Calculated properties

compound & system & functional & remark & indium-115 quadrupolar coupling C_Q [MHz] & asymmetry parameter of the nuclear quadrupole interaction \\
\hline
InGaZnO₄ in a low-density amorphous state at 5.24 g/cm³ & In atom (with a share of the trapped electrons; neighbours O at 2.14, 2.22 and 2.27 Å; nearest metal Zn at 2.80 Å; 3.99 Å from the defect) at interstitial H (charge -1; as a hydroxyl; nearest metals Ga at 2.3 Å, Zn at 2.6 Å, Ga at 2.7 Å, Ga at 3.0 Å and In at 3.6 Å) & LAK on r2SCAN geometries & such values missed their lab check, which had only other elements; a learned potential made the glass; metals trap two of the electrons, and in HSE06 such forms are almost never as stable as charge +1 & 398 & 0.69 \\